{"compound": "BaNd2ZnO5", "space_group": "I4/mcm", "system": "at 300 K", "method": "r²SCAN", "a-axis phonon thermal conductivity κph [W/(m K)]": 3.0, "lattice thermal conductivity κl in the b direction [W/(m K)]": 3.0, "κL,c [W/(m K)]": 3.3}
{"compound": "Co(VO)2(PO4)2", "space_group": "P21/c", "system": "at 600 K", "method": "r2SCAN+U", "a-axis phonon thermal conductivity κph [W/(m K)]": 2.9, "lattice thermal conductivity κl in the b direction [W/(m K)]": 2.7, "κL,c [W/(m K)]": 2.2}
{"compound": "monoclinic Sn3IrS8", "space_group": "C2/m", "system": "at 600 K", "method": "r2SCAN+rVV10", "remark": "metallic, and in good metals electrons carry most of the heat; the lattice part leaves out scattering by electrons, so may be too high", "κ_lat [W/(m K)]": 4.3, "isotopically pure lattice thermal conductivity [W/(m K)]": 4.3, "κL at 100 nm grain size [W/(m K)]": 3.0, "thermal diffusivity of the lattice [mm²/s]": 2.2, "CV/V [MJ/(m³ K)]": 1.91, "heat-capacity-weighted anharmonic linewidth-to-frequency ratio in percent": 3.2}
{"compound": "triclinic V4O7F5", "space_group": "P1", "system": "at 600 K", "method": "r2SCAN+U", "a-axis phonon thermal conductivity κph [W/(m K)]": 2.1, "lattice thermal conductivity κl in the b direction [W/(m K)]": 2.4, "κL,c [W/(m K)]": 1.9}
{"compound": "rhombohedral KV(SO4)2", "space_group": "R-3", "system": "at 300 K", "method": "r2SCAN+U", "κ_lat [W/(m K)]": 2.4, "isotopically pure lattice thermal conductivity [W/(m K)]": 2.4, "κL at 100 nm grain size [W/(m K)]": 2.1, "thermal diffusivity of the lattice [mm²/s]": 1.2, "CV/V [MJ/(m³ K)]": 2.06, "heat-capacity-weighted anharmonic linewidth-to-frequency ratio in percent": 2.8}
{"compound": "YBiTe3", "space_group": "R3m", "system": "at 600 K", "method": "r2SCAN+rVV10", "a-axis phonon thermal conductivity κph [W/(m K)]": 1.4, "lattice thermal conductivity κl in the b direction [W/(m K)]": 1.4, "κL,c [W/(m K)]": 0.48}
{"compound": "trigonal BiCrTeO6", "space_group": "P-31c", "system": "at 600 K", "method": "r2SCAN+U", "a-axis phonon thermal conductivity κph [W/(m K)]": 3.6, "lattice thermal conductivity κl in the b direction [W/(m K)]": 3.6, "κL,c [W/(m K)]": 2.7}
{"compound": "cinnabar-type mercury selenide", "space_group": "P3221", "system": "at 300 K", "method": "r2SCAN+rVV10", "a-axis phonon thermal conductivity κph [W/(m K)]": 0.59, "lattice thermal conductivity κl in the b direction [W/(m K)]": 0.59, "κL,c [W/(m K)]": 0.80, "measured": "HgSe (F-43m): thermal conductivity = 1 W/(m K) (300 K)"}
{"compound": "rhombohedral KBiTe2", "space_group": "R-3m", "system": "at 300 K", "method": "r2SCAN+rVV10", "κ_lat [W/(m K)]": 1.7, "isotopically pure lattice thermal conductivity [W/(m K)]": 1.7, "κL at 100 nm grain size [W/(m K)]": 1.4, "thermal diffusivity of the lattice [mm²/s]": 1.5, "CV/V [MJ/(m³ K)]": 1.12, "heat-capacity-weighted anharmonic linewidth-to-frequency ratio in percent": 3.0}
{"compound": "trigonal BiMgIrO6", "space_group": "P-31c", "system": "at 600 K", "method": "r²SCAN", "κ_lat [W/(m K)]": 2.5, "isotopically pure lattice thermal conductivity [W/(m K)]": 2.5, "κL at 100 nm grain size [W/(m K)]": 2.1, "thermal diffusivity of the lattice [mm²/s]": 0.77, "CV/V [MJ/(m³ K)]": 3.21, "heat-capacity-weighted anharmonic linewidth-to-frequency ratio in percent": 4.4}
{"compound": "triclinic Mg2MnTaO6", "space_group": "P1", "system": "at 600 K", "method": "r2SCAN+U", "κ_lat [W/(m K)]": 3.6, "isotopically pure lattice thermal conductivity [W/(m K)]": 3.6, "κL at 100 nm grain size [W/(m K)]": 2.8, "thermal diffusivity of the lattice [mm²/s]": 1.0, "CV/V [MJ/(m³ K)]": 3.60, "heat-capacity-weighted anharmonic linewidth-to-frequency ratio in percent": 4.1}
{"compound": "orthorhombic BaErCuSe3", "space_group": "Cmcm", "system": "at 300 K", "method": "r2SCAN+rVV10", "κ_lat [W/(m K)]": 2.4, "isotopically pure lattice thermal conductivity [W/(m K)]": 2.4, "κL at 100 nm grain size [W/(m K)]": 1.7, "thermal diffusivity of the lattice [mm²/s]": 1.5, "CV/V [MJ/(m³ K)]": 1.60, "heat-capacity-weighted anharmonic linewidth-to-frequency ratio in percent": 2.1}
{"compound": "trigonal BiGeSbO6", "space_group": "P-31c", "system": "at 300 K", "method": "r²SCAN", "a-axis phonon thermal conductivity κph [W/(m K)]": 6.9, "lattice thermal conductivity κl in the b direction [W/(m K)]": 6.9, "κL,c [W/(m K)]": 4.9}
{"compound": "rhombohedral BiNi2InO6", "space_group": "R3", "system": "at 600 K", "method": "r2SCAN+U", "κ_lat [W/(m K)]": 5.2, "isotopically pure lattice thermal conductivity [W/(m K)]": 5.2, "κL at 100 nm grain size [W/(m K)]": 3.4, "thermal diffusivity of the lattice [mm²/s]": 1.6, "CV/V [MJ/(m³ K)]": 3.36, "heat-capacity-weighted anharmonic linewidth-to-frequency ratio in percent": 3.3}
{"compound": "tetragonal Ag2InBS4", "space_group": "I-4", "system": "at 300 K", "method": "r²SCAN", "a-axis phonon thermal conductivity κph [W/(m K)]": 0.72, "lattice thermal conductivity κl in the b direction [W/(m K)]": 0.72, "κL,c [W/(m K)]": 0.49}
{"compound": "olivine-type NaGdGeO4", "system": "at 300 K", "method": "r²SCAN", "a-axis phonon thermal conductivity κph [W/(m K)]": 3.1, "lattice thermal conductivity κl in the b direction [W/(m K)]": 4.8, "κL,c [W/(m K)]": 3.6}
{"compound": "orthorhombic Ba2FeInO5", "space_group": "Imma", "system": "at 300 K", "method": "r2SCAN+U", "κ_lat [W/(m K)]": 2.5, "isotopically pure lattice thermal conductivity [W/(m K)]": 2.5, "κL at 100 nm grain size [W/(m K)]": 2.0, "thermal diffusivity of the lattice [mm²/s]": 1.1, "CV/V [MJ/(m³ K)]": 2.20, "heat-capacity-weighted anharmonic linewidth-to-frequency ratio in percent": 3.8}
{"compound": "orthorhombic ordered Ba0.2Sr0.8S", "space_group": "Immm", "system": "at 300 K", "method": "r2SCAN+rVV10", "κ_lat [W/(m K)]": 6.6, "isotopically pure lattice thermal conductivity [W/(m K)]": 6.7, "κL at 100 nm grain size [W/(m K)]": 3.7, "thermal diffusivity of the lattice [mm²/s]": 4.8, "CV/V [MJ/(m³ K)]": 1.39, "heat-capacity-weighted anharmonic linewidth-to-frequency ratio in percent": 1.3}
{"compound": "alpha-manganese tetrafluoride", "system": "at 300 K", "method": "r2SCAN+U", "κ_lat [W/(m K)]": 2.4, "isotopically pure lattice thermal conductivity [W/(m K)]": 2.4, "κL at 100 nm grain size [W/(m K)]": 1.9, "thermal diffusivity of the lattice [mm²/s]": 0.91, "CV/V [MJ/(m³ K)]": 2.67, "heat-capacity-weighted anharmonic linewidth-to-frequency ratio in percent": 2.2}
{"compound": "I-copper tungsten selenide", "system": "at 600 K", "method": "r2SCAN+rVV10", "κ_lat [W/(m K)]": 2.1, "isotopically pure lattice thermal conductivity [W/(m K)]": 2.1, "κL at 100 nm grain size [W/(m K)]": 1.6, "thermal diffusivity of the lattice [mm²/s]": 1.2, "CV/V [MJ/(m³ K)]": 1.74, "heat-capacity-weighted anharmonic linewidth-to-frequency ratio in percent": 3.1}
{"compound": "rhombohedral Sc2GeBr2", "space_group": "R-3m", "system": "at 300 K", "method": "r2SCAN+rVV10", "κ_lat [W/(m K)]": 6.3, "isotopically pure lattice thermal conductivity [W/(m K)]": 6.4, "κL at 100 nm grain size [W/(m K)]": 4.4, "thermal diffusivity of the lattice [mm²/s]": 4.0, "CV/V [MJ/(m³ K)]": 1.59, "heat-capacity-weighted anharmonic linewidth-to-frequency ratio in percent": 1.3}
{"compound": "orthorhombic Sr2CaS3", "space_group": "Immm", "system": "at 300 K", "method": "r2SCAN+rVV10", "κ_lat [W/(m K)]": 9.2, "isotopically pure lattice thermal conductivity [W/(m K)]": 9.3, "κL at 100 nm grain size [W/(m K)]": 5.2, "thermal diffusivity of the lattice [mm²/s]": 6.1, "CV/V [MJ/(m³ K)]": 1.51, "heat-capacity-weighted anharmonic linewidth-to-frequency ratio in percent": 1.1}
{"compound": "chromatite (calcium chromate)", "system": "at 600 K", "method": "r²SCAN", "κ_lat [W/(m K)]": 2.6, "isotopically pure lattice thermal conductivity [W/(m K)]": 2.6, "κL at 100 nm grain size [W/(m K)]": 2.3, "thermal diffusivity of the lattice [mm²/s]": 0.94, "CV/V [MJ/(m³ K)]": 2.73, "heat-capacity-weighted anharmonic linewidth-to-frequency ratio in percent": 7.2}
{"compound": "Ba2YbBiO6", "space_group": "R-3", "system": "at 300 K", "method": "r²SCAN", "κ_lat [W/(m K)]": 2.2, "isotopically pure lattice thermal conductivity [W/(m K)]": 2.2, "κL at 100 nm grain size [W/(m K)]": 2.0, "thermal diffusivity of the lattice [mm²/s]": 0.96, "CV/V [MJ/(m³ K)]": 2.27, "heat-capacity-weighted anharmonic linewidth-to-frequency ratio in percent": 3.4}
{"compound": "orthorhombic SrMnO2I", "space_group": "Cmcm", "system": "at 300 K", "method": "r2SCAN+U", "κ_lat [W/(m K)]": 4.0, "isotopically pure lattice thermal conductivity [W/(m K)]": 4.0, "κL at 100 nm grain size [W/(m K)]": 3.4, "thermal diffusivity of the lattice [mm²/s]": 2.5, "CV/V [MJ/(m³ K)]": 1.62, "heat-capacity-weighted anharmonic linewidth-to-frequency ratio in percent": 2.0}
{"compound": "stannite Cu2BeSnS4", "system": "at 600 K", "method": "r²SCAN", "κ_lat [W/(m K)]": 3.2, "isotopically pure lattice thermal conductivity [W/(m K)]": 3.2, "κL at 100 nm grain size [W/(m K)]": 1.9, "thermal diffusivity of the lattice [mm²/s]": 1.5, "CV/V [MJ/(m³ K)]": 2.18, "heat-capacity-weighted anharmonic linewidth-to-frequency ratio in percent": 5.4}
{"compound": "orthorhombic HfO2 (hafnium oxide)", "space_group": "Pbca", "system": "at 600 K", "method": "r²SCAN", "κ_lat [W/(m K)]": 5.4, "isotopically pure lattice thermal conductivity [W/(m K)]": 5.4, "κL at 100 nm grain size [W/(m K)]": 4.4, "thermal diffusivity of the lattice [mm²/s]": 1.6, "CV/V [MJ/(m³ K)]": 3.31, "heat-capacity-weighted anharmonic linewidth-to-frequency ratio in percent": 3.4}
{"compound": "RbCrCl3", "space_group": "C2/c", "system": "at 300 K", "method": "r2SCAN+U+rVV10", "κ_lat [W/(m K)]": 0.58, "isotopically pure lattice thermal conductivity [W/(m K)]": 0.58, "κL at 100 nm grain size [W/(m K)]": 0.54, "thermal diffusivity of the lattice [mm²/s]": 0.38, "CV/V [MJ/(m³ K)]": 1.51, "heat-capacity-weighted anharmonic linewidth-to-frequency ratio in percent": 7.7}
{"compound": "ZnIn2Se3S", "space_group": "P1", "system": "at 300 K", "method": "r2SCAN+rVV10", "a-axis phonon thermal conductivity κph [W/(m K)]": 5.0, "lattice thermal conductivity κl in the b direction [W/(m K)]": 5.1, "κL,c [W/(m K)]": 5.6}
{"compound": "trirutile LiFe2F6", "space_group": "P42nm", "system": "at 300 K", "method": "r2SCAN+U", "κ_lat [W/(m K)]": 3.3, "isotopically pure lattice thermal conductivity [W/(m K)]": 3.3, "κL at 100 nm grain size [W/(m K)]": 2.8, "thermal diffusivity of the lattice [mm²/s]": 1.1, "CV/V [MJ/(m³ K)]": 3.11, "heat-capacity-weighted anharmonic linewidth-to-frequency ratio in percent": 3.8}
{"compound": "tetragonal ordered Mg0.2Cd0.8Se", "space_group": "I-4", "system": "at 300 K", "method": "r2SCAN+rVV10", "a-axis phonon thermal conductivity κph [W/(m K)]": 4.5, "lattice thermal conductivity κl in the b direction [W/(m K)]": 4.5, "κL,c [W/(m K)]": 3.8}
{"compound": "6H-cadmium iodide", "space_group": "P-3m1", "system": "at 300 K", "method": "r2SCAN+rVV10", "a-axis phonon thermal conductivity κph [W/(m K)]": 1.3, "lattice thermal conductivity κl in the b direction [W/(m K)]": 1.3, "κL,c [W/(m K)]": 0.40}